According to hybrid DFT (HSE06), a defect pair of an interstitial F atom and F replacing O in monoclinic ZrO2 (No. 14) (charge -1, spin 1/2, on the O site with 3 Zr at a mean 2.09 Å, about C1 symmetry, nucleus: Zr with 6 O at 2.13 to 2.30 Å and 2 F at 2.31 to 2.52 Å, with the most spin) (remark: not checked against measurements) has a quadrupole coupling eQVzz/h of ⁹¹Zr of 43.6 MHz and a field-gradient asymmetry η of 0.68.